Computed values

Within HSE06, chlorine substituting for oxygen in amorphous gallium zinc oxide with Ga:Zn = 2:1 (3-fold O site, pre-defect bonds to Ga of 1.84/1.86/1.87 Å) (remark: a learned potential made the glass; not checked against measurements; one site in one model) is found to have a Fermi level, counted upwards from the conduction band minimum, at which the ion takes two electrons and parts into a neutral O vacancy and a distant ion (charge +1) of -0.59 eV.

Within DD-PBE0, fluorine substituting for oxygen in amorphous indium gallium oxide with In:Ga = 1:5 (per-site values, averaged) (remark: a learned potential made the glass; not checked against measurements) is found to have a Fermi level, counted upwards from the conduction band minimum, at which the ion takes two electrons and parts into a neutral O vacancy and a distant ion (charge +1) of -0.07 eV.

Within HSE06 (relaxed in HSE06), one F atom replacing one O atom in a-InGaZnO$_{4}$ (at the oxygen site bound to gallium at 1.89 and 1.89 Å and to indium at 2.20 Å before defect formation) (remark: a learned potential made the glass; not checked against measurements; one site in one model; includes a lasting rearrangement of the glass) is found to have a Fermi level, counted upwards from the conduction band minimum, at which the ion takes two electrons and parts into a neutral O vacancy and a distant ion (charge +1) of 0.73 eV.

Within HSE06 (relaxed in HSE06), fluorine substituting for oxygen in amorphous indium gallium oxide with In:Ga = 3:1 (at the oxygen site bound to gallium at 1.84 and 1.88 Å and to indium at 2.18 Å before defect formation) (remark: a learned potential made the glass; not checked against measurements; one site in one model) is found to have a Fermi level, counted upwards from the conduction band minimum, at which the ion takes two electrons and parts into a neutral O vacancy and a distant ion (charge +1) of 0.82 eV.

Within HSE06, fluorine substituting for oxygen in amorphous indium zinc oxide with In:Zn = 2:1 (3-site average, replaced O surrounded by 3 In and 1 Zn) (remark: a learned potential made the glass; not checked against measurements; the sites that gave a value needn't be typical; some of the neutral vacancies are shallow in r2SCAN, and may ionise in a larger cell) is found to have a Fermi level, counted upwards from the conduction band minimum, at which the ion takes two electrons and parts into a neutral O vacancy and a distant ion (charge +1) of 1.11 eV.

fluorine substituting for oxygen in amorphous indium zinc oxide with In:Zn = 5:1 (per-site values, averaged) was studied in HSE06 (remark: a learned potential made the glass; not checked against measurements; the sites that gave a value needn't be typical; some of the neutral vacancies are shallow in r2SCAN, and may ionise in a larger cell), where its Fermi level, counted upwards from the conduction band minimum, at which the ion takes two electrons and parts into a neutral O vacancy and a distant ion (charge +1) equals 1.13 eV.

Within DD-PBE0, F_O in amorphous In-Ga-Zn-O (In:Ga:Zn = 2:3:1) (original local environment of the O site: 1 Ga at 1.86 Å, 1 Zn at 2.05 Å, 2 In at 2.10 and 2.30 Å) (remark: a learned potential made the glass; not checked against measurements; one site in one model) is found to have a Fermi level, counted upwards from the conduction band minimum, at which the ion takes two electrons and parts into a neutral O vacancy and a distant ion (charge +1) of 0.12 eV.

Within HSE06 (relaxed in HSE06), one Cl atom replacing one O atom in a-Ga$_{2}$O$_{3}$ (3-fold O site, pre-defect bonds to Ga of 1.86/1.86/1.91 Å) (remark: a learned potential made the glass; not checked against measurements; one site in one model) is found to have a Fermi level, counted upwards from the conduction band minimum, at which the ion takes two electrons and parts into a neutral O vacancy and a distant ion (charge +1) of -0.54 eV.

Within DD-PBE0, Cl on O's site in amorphous In2O3 (at an O site originally bonded to In at 2.09 Å, In at 2.14 Å, In at 2.21 Å, In at 2.27 Å) (remark: a learned potential made the glass; not checked against measurements; one site in one model; a lower form of another sort isn't counted) is found to have a Fermi level, counted upwards from the conduction band minimum, at which the ion takes two electrons and parts into a neutral O vacancy and a distant ion (charge +1) of 0.36 eV.

Within DD-PBE0, chlorine substituting for oxygen in amorphous indium gallium oxide with In:Ga = 1:2 (3-fold O site, pre-defect bonds to Ga of 1.86/1.87/2.06 Å) (remark: a learned potential made the glass; not checked against measurements; one site in one model; includes a lasting rearrangement of the glass) is found to have a Fermi level, counted upwards from the conduction band minimum, at which the ion takes two electrons and parts into a neutral O vacancy and a distant ion (charge +1) of 0.44 eV.

Within HSE06, Cl_O in amorphous In-Ga-Zn-O (In:Ga:Zn = 1:3:6) (per-site values, averaged) (remark: a learned potential made the glass; not checked against measurements; some of the neutral vacancies are shallow in r2SCAN, and may ionise in a larger cell) is found to have a Fermi level, counted upwards from the conduction band minimum, at which the ion takes two electrons and parts into a neutral O vacancy and a distant ion (charge +1) of 0.29 eV.

fluorine substituting for oxygen in amorphous gallium zinc oxide with Ga:Zn = 5:1 (3-fold O site, pre-defect bonds to Ga of 1.83/1.86/1.93 Å) was studied in HISS (remark: a learned potential made the glass; not checked against measurements; one site in one model), where its Fermi level, counted upwards from the conduction band minimum, at which the ion takes two electrons and parts into a neutral O vacancy and a distant ion (charge +1) equals -0.40 eV.

F_O in amorphous In-Ga-Zn-O (In:Ga:Zn = 5:1:3) (threefold O site in the pristine host, with Ga at 1.79 Å, Zn at 1.88 Å and In at 2.10 Å) was studied in r²SCAN (remark: a learned potential made the glass; not checked against measurements; one site in one model), where its Fermi level, counted upwards from the conduction band minimum, at which the ion takes two electrons and parts into a neutral O vacancy and a distant ion (charge +1) equals 0.86 eV.

F on O's site in amorphous Ga-Zn oxide (Ga:Zn = 1:1) (at an O site originally bonded to Ga at 1.85 Å, Ga at 1.86 Å, Ga at 1.87 Å) was studied in HSE06 (relaxed in HSE06) (remark: a learned potential made the glass; not checked against measurements; one site in one model), where its Fermi level, counted upwards from the conduction band minimum, at which the ion takes two electrons and parts into a neutral O vacancy and a distant ion (charge +1) equals -0.33 eV.

F on O's site in amorphous In-Ga oxide (In:Ga = 1:1) (at an O site originally bonded to Ga at 1.89 Å, Ga at 1.92 Å, In at 2.16 Å, Ga at 2.20 Å) was studied in r²SCAN (remark: a learned potential made the glass; not checked against measurements; one site in one model), where its Fermi level, counted upwards from the conduction band minimum, at which the ion takes two electrons and parts into a neutral O vacancy and a distant ion (charge +1) equals 0.70 eV.

Within HSE06, Cl_O in amorphous In-Ga-Zn-O (In:Ga:Zn = 3:1:1) (O site, original bond lengths 2.07 Å (Zn) and 2.12, 2.16, 2.22 Å (In)) (remark: a learned potential made the glass; not checked against measurements; one site in one model) is found to have a Fermi level, counted upwards from the conduction band minimum, at which the ion takes two electrons and parts into a neutral O vacancy and a distant ion (charge +1) of 0.43 eV.

F_O in amorphous In-Ga-Zn-O (In:Ga:Zn = 1:1:4) (O site originally coordinated by three Zn at 1.87, 1.92 and 1.93 Å and one In at 2.24 Å) was studied in HISS (remark: a learned potential made the glass; not checked against measurements; one site in one model), where its Fermi level, counted upwards from the conduction band minimum, at which the ion takes two electrons and parts into a neutral O vacancy and a distant ion (charge +1) equals -0.09 eV.

Within DD-PBE0, fluorine substituting for oxygen in amorphous indium zinc oxide with In:Zn = 1:3 (at an O position whose bonds to Zn were 1.96, 1.96, 2.00 and 2.05 Å long before the defect was created) (remark: a learned potential made the glass; not checked against measurements; one site in one model) is found to have a Fermi level, counted upwards from the conduction band minimum, at which the ion takes two electrons and parts into a neutral O vacancy and a distant ion (charge +1) of 0.71 eV.

fluorine substituting for oxygen in amorphous indium gallium oxide with In:Ga = 2:1 (at the oxygen site bound to gallium at 1.87 and 1.89 Å and to indium at 2.41 and 2.47 Å prior to defect formation) was studied in r²SCAN (remark: a learned potential made the glass; not checked against measurements; one site in one model; includes a lasting rearrangement of the glass), where its Fermi level, counted upwards from the conduction band minimum, at which the ion takes two electrons and parts into a neutral O vacancy and a distant ion (charge +1) equals 1.00 eV.

F on O's site in amorphous Ga-Zn oxide (Ga:Zn = 1:5) (at an O site originally bonded to Ga at 1.82 Å, Ga at 1.84 Å, Zn at 1.98 Å) was studied in HSE06 (remark: a learned potential made the glass; not checked against measurements; one site in one model), where its Fermi level, counted upwards from the conduction band minimum, at which the ion takes two electrons and parts into a neutral O vacancy and a distant ion (charge +1) equals 0.34 eV.

F_O in amorphous In-Ga-Zn-O (In:Ga:Zn = 1:1:2) (O site, original bond lengths 1.97 Å (Zn) and 2.12, 2.17, 2.30 Å (In)) was studied in HSE06 (relaxed in HSE06) (remark: a learned potential made the glass; not checked against measurements; one site in one model), where its Fermi level, counted upwards from the conduction band minimum, at which the ion takes two electrons and parts into a neutral O vacancy and a distant ion (charge +1) equals 0.19 eV.

Within HSE06, F_O in amorphous In-Ga-Zn-O (In:Ga:Zn = 5:1:6) (at the oxygen site bound to zinc at 2.02 and 2.03 Å and to indium at 2.17 and 2.19 Å prior to defect formation) (remark: a learned potential made the glass; not checked against measurements; one site in one model) is found to have a Fermi level, counted upwards from the conduction band minimum, at which the ion takes two electrons and parts into a neutral O vacancy and a distant ion (charge +1) of 0.91 eV.

Within HSE06, Cl_O in amorphous In-Ga-Zn-O (In:Ga:Zn = 2:1:1) (O site, original bond lengths 1.94 Å (Zn) and 2.12, 2.14, 2.19 Å (In)) (remark: a learned potential made the glass; not checked against measurements; one site in one model; includes a lasting rearrangement of the glass) is found to have a Fermi level, counted upwards from the conduction band minimum, at which the ion takes two electrons and parts into a neutral O vacancy and a distant ion (charge +1) of 0.61 eV.

F_O in amorphous In-Ga-Zn-O (In:Ga:Zn = 1:3:2) (per-site values, averaged) was studied in r²SCAN (remark: a learned potential made the glass; not checked against measurements), where its Fermi level, counted upwards from the conduction band minimum, at which the ion takes two electrons and parts into a neutral O vacancy and a distant ion (charge +1) equals 0.46 eV.